Calculated properties

We ran PBEsol+D3(BJ) on AlN (No. 216) (remark: doubtful: it includes the strain energy of another functional's geometry) and found that its relative energy vs. the wurtzite polymorph is 22.61 meV/atom.